DFT results

| compound | symmetry | theory | result |
|---|---|---|---|
| LiMgAs | P4/nmm | the RPA on a second structure type (on r²SCAN's orbitals) | relative total energy of the half-Heusler polymorph in the random-phase approximation -140 meV/atom |
| RbAgTe | P6₃/mmc | the RPA on a second structure type (on r²SCAN's orbitals) | relative total energy of the half-Heusler polymorph in the random-phase approximation 252 meV/atom; absolute value of the energy difference ΔE with respect to the half-Heusler (C1_b) polymorph in the random-phase approximation 252 meV/atom |